Simulation summary

According to PBEsol, AgCrTeF2 (P2/m) has an average DOS within approximately ±0.4 eV of the Fermi level of 0.262 states/eV per atom, a spin polarization near E_F of 57.10 % and a largest atomic spin magnetic moment of 2.859 μ_B. At the PBEsol level, Ga substituting for Si in Zr2MoSi2 (P4/mbm) (1 in 12) shows a substitutional energy of 0.8 eV. At the rev-vdW-DF2 level, a two-dimensional crystal of NbSe2Cl2 (P-1) (1 layer) shows a calculated minimum direct band gap of 1.041 eV. At the HSE12s level, the (010) surface of Y2IrNi (Amm2) (7.7 Å film) (remark: doubtful: it includes the strain energy of another functional's geometry) shows a specific surface energy of 1.4 J/m^2. According to SevenNet-l3i5 (machine-learned potential), the (110) surface plane of CsCl-type ScZn (11.7 Å film) has a specific surface energy of 0.8 J/m^2. At the r2SCAN level, the (11-20) surface plane of Ta4Mo3 (R3m) (11.3 Å film) shows a specific surface energy of 2.8 J/m^2. According to r2SCAN, the point defect Ru_Cu in chalcopyrite-type CuPN2 (10% Ru) has a total spin magnetic moment of the cell of 1 μ_B and a largest atomic spin magnetic moment of 0.627 μ_B. According to HISS, the (001) surface plane of ordered In0.5Al0.5Se (C2/c) (9.8 Å film) has a conduction band minimum below the vacuum level of 3.5 eV. At the N12-SX level, the point defect Cu_Pd (5-fold site) in Y2Pd3ZnSi4 (P-4m2) (1 in 12) shows an average DOS within approximately ±0.4 eV of the Fermi level of 0.256 states/eV per atom. At the r2SCAN level, the point defect H_i⁰ in Pd2CuSn (Pmmm) (32-atom cell) shows an average DOS within approximately ±0.4 eV of the Fermi level of 0.428 states/eV per atom. At the HSE06 level, SrHOBr (P6_3mc) shows a mean atomic volume of 20 Å3/atom. At the r2SCAN level, Fe3Ir (Fm-3m) shows an average DOS within approximately ±0.4 eV of the Fermi level of 0.451 states/eV per atom, a spin polarization near E_F of -24.11 % and a largest atomic spin magnetic moment of 3.023 μ_B. According to HSE06, the (100) surface plane of Nb4Mo (I4/m) (10.9 Å film) has an electron work function of 3.9 eV. According to r2SCAN, the point defect V_Ga⁰ (site 3 of 3) in Ga5N2As3 (C2) (30-atom cell) has a maximum host-atom displacement Δr_max of 0.445 Å. According to HSE06, Br substituting for Se in chalcopyrite CuInSe2 (I-42d) (1 in 16) has a calculated maximum bandgap in the neighbourhood of the Fermi energy of 0.606 eV and a calculated HOMO-LUMO energy gap ΔE_HL of 0.000 eV. Experiment gives undoped CuInSe2 (chalcopyrite, I-42d) a band gap of 1.04 eV (300 K). At the HSE12 level, the (10-10) surface plane of MnNi3Zn2 (P-3m1) (3.5 Å film) shows a calculated band gap of 0.0 eV. At the r2SCAN level, the (100) surface plane of Sc5NO5 (C2/m) (9.4 Å film) shows an average nearest-neighbor distance ⟨d_NN⟩ of 2.096 Å, a slab thickness d between the centres of the outermost atoms of 7.895 Å and a smallest interatomic separation of 2.005 Å. According to HSE06, the point defect Co_Pd in MgTiPdIn (P4mm) (25% Co) has an average DOS within approximately ±0.4 eV of the Fermi level of 0.411 states/eV per atom. At the LDA level, Pd4AuSn (C2/m) shows an average DOS within approximately ±0.2 eV of the Fermi level of 0.418 states/eV per atom. At the LDA level, the (11-20) surface plane of V4GaGeC2 (P-6m2) (4.4 Å film) shows an average DOS within approximately ±0.2 eV of the Fermi level of 0.477 states/eV per atom. At the MACE-MPA-0 (machine-learned potential) level, the (100) surface plane of TiGeO4 (C2/m) (9.3 Å film) shows a specific surface energy of 1.0 J/m^2. According to rVV10, a sheet of HfVSnS6 (Cm) (1 layer) has an ionization potential of 6.2 eV. At the HSE06 level, the point defect V_Al⁰ (site 5 of 6) in GaAl6N3P4 (R3m) (42-atom cell) (remark: doubtful) shows a total spin magnetic moment of the cell of 1.06 μ_B. At the r2SCAN+D3(BJ) level, a sheet of La2SnI2 (P-3m1) (1 layer) shows an enthalpy of formation of -1.5 eV atom⁻¹.